LAK on r2SCAN geometries run on a-InZnO (In:Zn = 1:1), Zn atom (bonded to 4 O at 1.97 to 1.99 Å), melt-quench model no. 7, without defects (remark: such values missed their lab check; a learned potential made the glass) finished: electric quadrupole interaction constant C_Q(⁶⁷Zn) = -15.8 MHz
HSE06 on r2SCAN geometries run on a-GaZnO (Ga:Zn = 1:1), Zn atom (bonded to 4 O; 2.58 Å from the defect) at interstitial H (charge -1; as a hydroxyl; nearest metals Ga at 2.3 Å, Zn at 2.4 Å, Zn at 2.6 Å, Zn at 2.7 Å and Zn at 2.9 Å) (remark: such values missed their lab check; a learned potential made the glass; metals trap two of the electrons) finished: electric quadrupole interaction constant C_Q(⁶⁷Zn) = -18.0 MHz
r²SCAN run on a-InGaZnO (In:Ga:Zn = 1:3:6), Zn atom (bonded to 4 O; 2.74 Å from the defect) at an O vacancy holding two H (charge +2; as one H on metal and a hydroxyl; the missing O was bonded to 2 Ga and 1 Zn; nearest metals Ga at 1.8 Å, Ga at 1.9 Å, Zn at 2.6 Å, Zn at 3.2 Å and Ga at 3.4 Å) (remark: such values missed their lab check; a learned potential made the glass) finished: electric quadrupole interaction constant C_Q(⁶⁷Zn) = 18.7 MHz, electric-field-gradient (EFG) asymmetry η = 0.46
LAK on r2SCAN geometries run on a-InGaZnO (In:Ga:Zn = 5:1:6), Zn atom (with a share of the trapped electrons; neighbours O at 1.93, 2.02 and 2.14 Å; nearest metal Zn at 2.36 Å; 4.3 Å from the defect) at interstitial H (charge -1; as a hydroxyl; nearest metals Zn at 2.3 Å, In at 2.5 Å, Ga at 2.8 Å, In at 3.0 Å and Zn at 3.2 Å) (remark: such values missed their lab check; a learned potential made the glass; it may ionize in a larger cell; metals trap two of the electrons, and in HSE06 such forms are almost never as stable as charge +1; includes a lasting rearrangement of the glass) finished: electric quadrupole interaction constant C_Q(⁶⁷Zn) = -21.0 MHz, electric-field-gradient (EFG) asymmetry η = 0.85
LAK on r2SCAN geometries run on a-InZnO (In:Zn = 1:2), Zn atom (bonded to 4 O; 2.91 Å from the defect) at an O vacancy with one H 3.9 Å away (charge -1; as H on metal; the missing O was bonded to 1 In and 3 Zn; the metals nearest to the vacant site are In at 1.7 Å, Zn at 1.8 Å, In at 2.4 Å, In at 2.5 Å and Zn at 3.2 Å) (remark: such values missed their lab check; a learned potential made the glass; it may ionize in a larger cell; metals trap two of the electrons, and in HSE06 such forms are almost never as stable as charge +1; includes a lasting rearrangement of the glass) finished: electric quadrupole interaction constant C_Q(⁶⁷Zn) = 18.9 MHz
HSE06 on r2SCAN geometries run on a-GaZnO (Ga:Zn = 1:5), Zn atom (bonded to 4 O; 3.97 Å from the defect) at an O vacancy holding one H (charge -1; as H on metal; the missing O was bonded to 2 Ga and 1 Zn; nearest metals Ga at 1.4 Å, Ga at 1.6 Å, Zn at 1.7 Å, Zn at 3.2 Å and Zn at 3.3 Å) (remark: such values missed their lab check; a learned potential made the glass; it may ionize in a larger cell; metals trap two of the electrons, and in HSE06 such forms are almost never as stable as charge +1) finished: electric quadrupole interaction constant C_Q(⁶⁷Zn) = 20.6 MHz
LAK on r2SCAN geometries run on amorphous In-Zn oxide (In:Zn = 1:3), Zn atom (bonded to 4 O; to 5 O without the defect; 3.48 Å from the defect) at an O vacancy with one H 3.0 Å away (charge -1; as H on metal; the missing O was bonded to 1 In and 3 Zn; the metals nearest to the vacant site are Zn at 1.4 Å, Zn at 1.5 Å, In at 2.1 Å, Zn at 2.5 Å and Zn at 3.2 Å) (remark: such values missed their lab check; a learned potential made the glass; it may ionize in a larger cell; metals trap two of the electrons, and in HSE06 such forms are almost never as stable as charge +1) finished: electric quadrupole interaction constant C_Q(⁶⁷Zn) = 31.6 MHz
LAK on r2SCAN geometries run on amorphous In-Ga-Zn oxide (In:Ga:Zn = 2:1:3), Zn atom (bonded to 5 O; 2.85 Å from the defect) at an O vacancy holding two H (charge +2; as one H on metal and a hydroxyl; the missing O was bonded to 3 In and 1 Zn; nearest metals In at 2.1 Å, In at 2.1 Å, Zn at 2.5 Å, In at 2.6 Å and Zn at 3.2 Å) (remark: such values missed their lab check; a learned potential made the glass) finished: electric quadrupole interaction constant C_Q(⁶⁷Zn) = -28.7 MHz
HSE06 on r2SCAN geometries run on amorphous In-Zn oxide (In:Zn = 1:5), Zn atom (bonded to 4 O; 3.76 Å from the defect) at an O vacancy holding one H (charge -1; as H on metal; the missing O was bonded to 1 In and 3 Zn; nearest metals Zn at 1.8 Å, Zn at 2.0 Å, Zn at 2.2 Å, In at 2.7 Å and Zn at 3.0 Å) (remark: such values missed their lab check; a learned potential made the glass; it may ionize in a larger cell; metals trap two of the electrons, and in HSE06 such forms are almost never as stable as charge +1; includes a lasting rearrangement of the glass) finished: electric quadrupole interaction constant C_Q(⁶⁷Zn) = 25.0 MHz
LAK on r2SCAN geometries run on a-InGaZnO (In:Ga:Zn = 1:2:1), Zn atom (bonded to 6 O; to 5 O without the defect; 2.33 Å from the defect) at interstitial H (charge -1; as a hydroxyl; nearest metals Zn at 2.3 Å, Zn at 2.4 Å, Zn at 2.6 Å, Ga at 2.8 Å and Ga at 3.5 Å) (remark: such values missed their lab check; a learned potential made the glass; metals trap two of the electrons, and in HSE06 such forms are almost never as stable as charge +1; includes a lasting rearrangement of the glass) finished: electric quadrupole interaction constant C_Q(⁶⁷Zn) = -16.5 MHz
HSE06 on r2SCAN geometries run on amorphous Ga-Zn oxide (Ga:Zn = 1:2), Zn atom (bonded to 4 O; to 5 O without the defect; 3.40 Å from the defect) at an O vacancy holding one H (charge -1; as H on metal; the missing O was bonded to 1 Ga and 3 Zn; nearest metals Zn at 1.8 Å, Zn at 1.9 Å, Ga at 2.3 Å, Zn at 2.4 Å and Zn at 3.3 Å) (remark: such values missed their lab check; a learned potential made the glass; metals trap two of the electrons, and in HSE06 such forms are almost never as stable as charge +1; includes a lasting rearrangement of the glass; the sign means little, as η is near 1) finished: electric quadrupole interaction constant C_Q(⁶⁷Zn) = -27.0 MHz
HSE06 on r2SCAN geometries run on a-InGaZnO (In:Ga:Zn = 1:1:2), Zn atom (bonded to 4 O; 2.60 Å from the defect) at an O vacancy (charge +2; the missing O was bonded to 4 Zn; nearest metals Zn at 2.2 Å, Zn at 2.5 Å, Zn at 2.6 Å, Ga at 3.3 Å and Ga at 3.6 Å) (remark: such values missed their lab check; a learned potential made the glass) finished: electric quadrupole interaction constant C_Q(⁶⁷Zn) = 28.3 MHz
LAK on r2SCAN geometries run on amorphous InGaZnO4, Zn atom (bonded to 5 O; 3.89 Å from the defect) at interstitial H (charge +1; as a hydroxyl; nearest metals Ga at 2.6 Å, In at 2.7 Å, In at 2.7 Å, Ga at 3.0 Å and Zn at 3.4 Å) (remark: such values missed their lab check; a learned potential made the glass; includes a lasting rearrangement of the glass) finished: electric quadrupole interaction constant C_Q(⁶⁷Zn) = 21.2 MHz